Simulation summary

formula, space group, case, theory, remark, result, lab value
cubic Ni2Sn, "Fd-3m, #227", -, HSE12s, -, theoretical band gap E_g 0.00 eV, -
SrCaHf2O6, Imm2, -, DD-PBE0, -, theoretical band gap E_g 6.41 eV, -
TaIrCoAl, R3m, -, MS1, -, maximum atom-resolved spin moment 1.650 Bohr magnetons, -
orthorhombic Cs2SiP2, "Ibam, #72", -, GGA-PBEsol, without LO-TO splitting, maximum zone-center phonon frequency (no LO-TO splitting) 471 cm^-1, -
rock-salt sodium bromide, -, [110] axis strained uniaxially by +1%, LDA+SOC, -, theoretical band gap E_g 3.64 eV, "unstrained NaBr (rock-salt, Fm-3m): band gap = 7.5 eV (approximate)"
monoclinic Si5C4Ge, "Cm, #8", -, PET-OMAD-S (machine-learned potential), -, VRH shear modulus G 130.0 GPa; Hill Young's modulus E_H 312.1 GPa; Hill-averaged Poisson ratio 0.200; Vickers hardness predicted by an empirical model 19.63 GPa; v_L (polycrystal) 9.761 km/s; v_t (polycrystal) 5.977 km/s, -
monoclinic MgAgScTe3, "Cm, #8", -, r²SCAN, doubtful, directional harmonic mean hole mass ⟨1/m_h*⟩⁻¹ 0.960 m₀, -
Ti6GaSi, P-6m2, -, r2SCAN+SOC, -, volume 15.8 Å³ per atom, -
CrB-type YSi, Cmcm, -, r²SCAN, -, electron-phonon coupling constant λ 0.265; electron mean free path (EMFP) at 300 K 8.300 nm, -
monoclinic Zn2Pb2Bi3As, "C2, #5", -, r²SCAN, -, lowest ω_opt(Γ) (< 0 if imaginary) 28.24 cm^-1, -
rhombohedral In4P3As, "R3m, #160", -, LC-ωPBE, -, theoretical band gap E_g 5.32 eV, -
Ba4Mg2BiAsSb2, Pm, -, HSE12s+SOC, -, theoretical band gap E_g 0.75 eV, -